Computed values

Crystal; Case; Theory; Remark; Result
clean (110) surface of NiAl; O atom (bonded to H and C, and to Al of the surface) of intact adsorbed CF3COOH, areal coverage of 1.08 per square nanometer; r²SCAN on r²SCAN+rVV10 geometries; -; "initial-state Bader charge of O (no core hole) -1.24 e; QTAIM charge of O in the presence of the core hole, including the hole's charge -0.83 e; screening electrons gained by the adsorbate with the core hole (Bader count, which overstates charge transfer) 0.47"
ruthenium in place of an tungsten atom in amorphous WN; averaged over the different sites; PBEsol on r²SCAN geometries; "not checked against measurements; a learned potential made the glass; some hops differ from the host atom's; sites were chosen for an easy hop of the host's atom"; "attractive interaction energy with a neighbouring W vacancy (negative if repulsive) -0.09 eV; activation energy of the vacancy hop relative to that of W itself (difference in barriers minus vacancy binding) -0.34 eV"